| formula | symmetry | method | result |
|---|---|---|---|
| La6Y5Sc | Immm | r2SCAN meta-GGA | volume 34.5 Å³/atom |
| Rb7Au4H | C2/m | r2SCAN meta-GGA | calculated band gap 0.00 eV |